Computed values

BaNi6B4 (space group P-3m1); r2SCAN meta-GGA; elastic stiffness C11: 193 GPa; elastic stiffness C12: 160 GPa; elastic stiffness C13: 87.3 GPa; elastic stiffness C33: 405 GPa; elastic stiffness C44: 64.8 GPa; elastic stiffness C14: -6.5 GPa
monoclinic C₅Ta₂Ti₄ (space group C2/m, monoclinic); r2SCAN meta-GGA; elastic stiffness C44: 190 GPa; elastic stiffness C55: 174 GPa; elastic stiffness C66: 171 GPa; elastic stiffness C15: 6.8 GPa; elastic stiffness C25: 25.3 GPa; elastic stiffness C35: 16.7 GPa
monoclinic Cl₉Na₂O₂Pr₄ (space group P2₁/m, monoclinic); r2SCAN meta-GGA; elastic stiffness C11: 61.0 GPa; elastic stiffness C12: 23.1 GPa; elastic stiffness C13: 17.8 GPa; elastic stiffness C22: 62.5 GPa; elastic stiffness C23: 24.3 GPa; elastic stiffness C33: 58.8 GPa
hexagonal CaFeOS (space group P6₃mc, hexagonal); r2SCAN meta-GGA; elastic stiffness C11: 127 GPa; elastic stiffness C12: 56.5 GPa; elastic stiffness C13: 58.3 GPa; elastic stiffness C33: 101 GPa; elastic stiffness C44: 33.5 GPa
triclinic Br₁₀NiY₆ (space group P1̄, triclinic); r2SCAN+rVV10; elastic stiffness C45: 2.5 GPa; elastic stiffness C46: -1.6 GPa; elastic stiffness C56: -0.5 GPa
monoclinic Al₂Ca₃Sb₄ (space group C2/c, monoclinic); r2SCAN+rVV10; elastic stiffness C11: 85.2 GPa; elastic stiffness C12: 23.9 GPa; elastic stiffness C13: 27.7 GPa; elastic stiffness C22: 100 GPa; elastic stiffness C23: 24.6 GPa; elastic stiffness C33: 57.7 GPa
tetragonal MgMnZr₂ (space group P4/mmm, tetragonal); r2SCAN meta-GGA; elastic stiffness C11: 136 GPa; elastic stiffness C12: 31.6 GPa; elastic stiffness C13: 43.1 GPa; elastic stiffness C33: 124 GPa; elastic stiffness C44: 56.9 GPa; elastic stiffness C66: 18.9 GPa
orthorhombic AuBaSn₂ (space group Cmcm, orthorhombic); r2SCAN meta-GGA; elastic stiffness C44: 35.1 GPa; elastic stiffness C55: 27.9 GPa; elastic stiffness C66: 26.9 GPa